1. orthorhombic TiAl$_2$Ba$_3$B$_2$O$_{10}$F$_2$ [Amm2]: a learned potential, harmonic, on a structure that the potential relaxed and DFT didn't MLIP-predicted lowest ω$_{opt}$(Γ) (< 0 if imaginary) 83 1/cm, maximum phonon frequency at Γ from a machine-learned interatomic potential (no NAC) 1342 1/cm, lowest cell-doubling zone-boundary phonon frequency (MLIP, imaginary modes shown as negative) 43 1/cm, most negative phonon frequency (MLIP, 0 if no imaginary modes) 0 1/cm, MLIP maximum phonon frequency 1391 1/cm, average phonon frequency from a machine-learning interatomic potential 427 1/cm